DD-PBE0 on HSE06 geometries gives a N–Ta defect pair (Nᵢ–Ta_Hf) in monoclinic hafnium oxide (charge +1, spin 1/2, about C1 symmetry, nucleus: N with 1 O at 1.34 Å, 1 Ta at 2.10 Å and 2 Hf at 2.20 to 2.44 Å, part of the defect and with the most spin) (remark: this charge is never the stable one) a ¹⁴N isotropic hyperfine coupling constant of 16.1 MHz, a dipolar hyperfine coupling T of ¹⁴N (A∥ = A_iso + 2T) of 28.9 MHz, a quadrupolar coupling constant CQ for nitrogen-14 of -4.77 MHz and a N↑ − N↓ in the atom's Voronoi cell of 0.538 electrons.
PBEsol on HSE06 geometries predicts that a S–Li defect pair (S_N–Li_Ga) in wurtzite gallium nitride (No. 186) (charge +1, spin 1, about Cs symmetry, nucleus: N with 4 Ga at 1.94 to 1.96 Å, 3.0 Å from the atom with the most spin, mean of 2 alike) has a ¹⁴N isotropic hyperfine coupling constant of 0.98 MHz, a dipolar hyperfine coupling T of ¹⁴N (A∥ = A_iso + 2T) of 1.32 MHz, a quadrupolar coupling constant CQ for nitrogen-14 of 0.22 MHz and a N↑ − N↓ in the atom's Voronoi cell of 0.052 electrons.
DD-PBE0 on HSE06 geometries predicts that a Tc-on-Al substitution (Tc_Al) in wurtzite aluminum nitride (charge -1, spin 5/2, about C3v symmetry, nucleus: N with 3 Al at 1.83 to 1.84 Å and 1 Tc at 2.15 Å, 2.15 Å from the atom with the most spin, mean of 3 alike) has a ¹⁴N isotropic hyperfine coupling constant of 2.02 MHz, a dipolar hyperfine coupling T of ¹⁴N (A∥ = A_iso + 2T) of -0.11 MHz, a quadrupolar coupling constant CQ for nitrogen-14 of 0.30 MHz and a N↑ − N↓ in the atom's Voronoi cell of 0.179 electrons.
HSE predicts that a Zn-on-B substitution in c-BN (charge +1, spin 1, about C3v symmetry, nucleus: N with 4 B at 1.55 to 1.57 Å, 2.38 Å from the atom with the most spin, mean of 3 alike) has a ¹⁴N isotropic hyperfine coupling constant of 1.44 MHz, a dipolar hyperfine coupling T of ¹⁴N (A∥ = A_iso + 2T) of 1.27 MHz, a quadrupolar coupling constant CQ for nitrogen-14 of 0.34 MHz, a ηQ of 0.67, a N↑ − N↓ in the atom's Voronoi cell of 0.040 electrons and a Ns↑ − Ns↓ in the atom's PAW sphere of 0.002 electrons.
PBEsol on HSE06 geometries predicts that a S–N defect pair (S_C–N_C) in diamond (carbon) (charge 0, spin 1/2, about Cs symmetry, nucleus: N with 3 C at 1.44 to 1.45 Å, part of the defect, 2.13 Å from the atom with the most spin) (remark: this charge is never the stable one) has a ¹⁴N isotropic hyperfine coupling constant of 0.03 MHz, a dipolar hyperfine coupling T of ¹⁴N (A∥ = A_iso + 2T) of 0.54 MHz, a quadrupolar coupling constant CQ for nitrogen-14 of -7.84 MHz and a N↑ − N↓ in the atom's Voronoi cell of 0.015 electrons.
PBEsol on HSE06 geometries predicts that a N–Ga defect pair (N_O–Ga_Mg) in magnesium oxide (No. 225) (charge -1, spin 1/2, about C4v symmetry, nucleus: N with 1 Ga at 1.90 Å and 5 Mg at 2.08 to 2.10 Å, part of the defect, 1.9 Å from the atom with the most spin) (remark: this charge is never the stable one) has a ¹⁴N isotropic hyperfine coupling constant of 27.2 MHz, a dipolar hyperfine coupling T of ¹⁴N (A∥ = A_iso + 2T) of 3.05 MHz, a quadrupolar coupling constant CQ for nitrogen-14 of 1.59 MHz and a N↑ − N↓ in the atom's Voronoi cell of 0.062 electrons.